Computed values

Q: What does r²SCAN give for Al6MnRu5 in Immm, orthorhombic (remark: metallic, and in good metals electrons carry most of the heat)?
A: The bulk over shear modulus is 1.66, the longitudinal sound speed is 6.87 km/s, the transverse sound speed is 3.97 km/s, the mean sound speed is 4.41 km/s, the Debye temperature is 552 K and the minimum lattice thermal conductivity is 1.5 W/(m K).

Q: What does r²SCAN give for Tl2Cr2O7 in P-1?
A: The bulk over shear modulus is 2.82, the longitudinal sound speed is 2.43 km/s, the transverse sound speed is 1.19 km/s, the mean sound speed is 1.34 km/s, the Debye temperature is 155 K and the minimum lattice thermal conductivity is 0.41 W/(m K).

Task: estimate the r²SCAN result for Ni3Ti2Zr3 in P63/mcm, hexagonal (remark: metallic, and in good metals electrons carry most of the heat).
Answer: bulk over shear modulus 3.07, longitudinal sound speed 5.32 km/s, transverse sound speed 2.54 km/s, mean sound speed 2.85 km/s, Debye temperature 333 K and minimum lattice thermal conductivity 0.89 W/(m K)

Q: What does r²SCAN give for B4CoY in I4/mmm, tetragonal (remark: metallic, and in good metals electrons carry most of the heat)?
A: The bulk over shear modulus is 1.27, the longitudinal sound speed is 8.83 km/s, the transverse sound speed is 5.47 km/s, the mean sound speed is 6.04 km/s, the Debye temperature is 836 K and the minimum lattice thermal conductivity is 2.4 W/(m K).

Task: estimate the r²SCAN result for Sr5InSi2 in I4/mcm (remark: metallic, and in good metals electrons carry most of the heat).
Answer: bulk over shear modulus 1.53, longitudinal sound speed 3.96 km/s, transverse sound speed 2.34 km/s, mean sound speed 2.59 km/s, Debye temperature 236 K and minimum lattice thermal conductivity 0.45 W/(m K)

Q: What does r²SCAN+rVV10 give for BaCuPS4 in I-4, tetragonal?
A: The bulk over shear modulus is 3.43, the longitudinal sound speed is 3.95 km/s, the transverse sound speed is 1.81 km/s, the mean sound speed is 2.04 km/s, the Debye temperature is 206 K and the minimum lattice thermal conductivity is 0.48 W/(m K).

Q: What does r²SCAN give for Al2Ca3N4 in P212121, orthorhombic?
A: The bulk over shear modulus is 1.54, the longitudinal sound speed is 8.37 km/s, the transverse sound speed is 4.93 km/s, the mean sound speed is 5.47 km/s, the Debye temperature is 682 K and the minimum lattice thermal conductivity is 1.8 W/(m K).

Q: What does r²SCAN give for CuLa2O6Pt in P21/m, monoclinic?
A: The bulk over shear modulus is 2.54, the longitudinal sound speed is 5.39 km/s, the transverse sound speed is 2.74 km/s, the mean sound speed is 3.07 km/s, the Debye temperature is 393 K and the minimum lattice thermal conductivity is 1.1 W/(m K).